Compound  Symmetry  System  Functional  Result
TiRh₂Al  #225  in the TiCo₂Al lattice  LDA  electronic DOS in a window of about ±0.2 eV centered on the Fermi energy 0.714 states/eV per atom; average band velocity magnitude at E_F 3.062 10⁵ m/s
CaSnBi2O8  Cmmm  -  SevenNet-l3i5+D3(BJ) (machine-learned potential)  ΔE_f -1.5 eV/atom
Sr₂AgAl  #11  -  r²SCAN  a 6.157 Å; lattice parameter b 4.749 Å; lattice constant c 9.278 Å; density 3.909 g/cc; average nearest-neighbor distance ⟨d_NN⟩ 2.957 Å; lattice parameter β (conventional cell) 103.8 degrees
Sr₃N₂  #12  uniaxial [100] strain of +3%, laterally clamped  r²SCAN  orientationally averaged effective hole mass (harmonic average) 1.507 m0; strain energy 3.863 meV/atom; uniaxial stress σ (positive in tension) 1.955 GPa
ZnSeO₄  #88  uniaxially strained by -0.75% along [100]  HSE06+D3(BJ)  calculated direct band gap 4.430 eV; median optical transition energy E_med 11.41 eV
CsVCl₆  #216  -  PBEsol  calculated direct band gap 0.919 eV
MoRh₄  #139  -  PBEsol+D3(BJ)-ATM  volume per atom 14 Å3/atom
SrPd₅Ge₂  #71  +1.2% equibiaxial strain in (001)  PBEsol  volume per atom 18 Å3/atom